DFT results

crystal	symmetry	system	theory	calculated energy band gap [eV]	measured
beta-zinc molybdenum oxide	-	-1.5% biaxial strain parallel to (100)	DD-RSH-CAM	4.72	unstrained ZnMoO4 (wolframite, P2/c): band gap 3.22 eV
Hf3N2	C2/m	-	HSE06+D3(BJ)	0.00	-
barium silver silicide (BaAgSi6)	P4/mmm	-	GGA-PBEsol	0.00	-
Sc2RhPd	Fm-3m	-	SG4	0.00	-